{"formula": "(112̄0)-oriented TlAsTe₂ surface", "sg": "No. 160", "case": "film thickness 10.4 Å", "xc": "BEEF-vdW", "E_vac − E_VBM [eV]": 4.84}
{"formula": "(112̄0)-oriented ZnMoN₂ surface", "sg": "No. 186", "case": "film thickness 4.3 Å", "xc": "optB88-vdW", "E_vac − E_VBM [eV]": 4.98}
{"formula": "(112̄0)-oriented LaMnSbO₆ surface", "sg": "No. 149", "case": "film thickness 10.2 Å", "xc": "r²SCAN+rVV10", "E_vac − E_VBM [eV]": 6.37}
{"formula": "(0 1 0)-oriented Ga₂Ge₂O₇ surface", "sg": "No. 12", "case": "film thickness 8.5 Å", "xc": "HSE06", "E_vac − E_VBM [eV]": 9.07}
{"formula": "(1 0 0)-oriented PtGeS surface", "sg": "No. 29", "case": "film thickness 8.8 Å", "xc": "MVS", "E_vac − E_VBM [eV]": 5.01}
{"formula": "(1 1 0)-oriented Al₂SiTe surface", "sg": "No. 122", "case": "film thickness 18.9 Å", "xc": "r²SCAN", "E_vac − E_VBM [eV]": 5.13}
{"formula": "Bi₃SbGa₂Te₉", "sg": "No. 8", "case": "2D sheet, number of layers: 1", "xc": "rVV10", "E_vac − E_VBM [eV]": 5.17}
{"formula": "Ge₂Bi₂Se₅", "sg": "No. 164", "case": "2D sheet, number of layers: 1", "xc": "r²SCAN+rVV10", "E_vac − E_VBM [eV]": 5.62}
{"formula": "α-cristobalite BeF2", "sg": "P41212", "case": "(001) surface, 9.9 Å film", "xc": "HSE12", "E_vac − E_VBM [eV]": 11.52}
{"formula": "Rb2CuTaSe4", "sg": "Fddd", "case": "(010) surface, 6.9 Å film", "xc": "PBEsol", "E_vac − E_VBM [eV]": 4.33}
{"formula": "(112̄0)-oriented CdHgS₂ surface", "sg": "No. 160", "case": "film thickness 8.3 Å", "xc": "SCAN", "E_vac − E_VBM [eV]": 6.04}
{"formula": "Sn₃S₄Se₂", "case": "S_Se (q = 0) defect in a sheet, 36-atom simulation cell", "xc": "MS-PBEl", "remark": "doubtful", "E_vac − E_VBM [eV]": 6.44}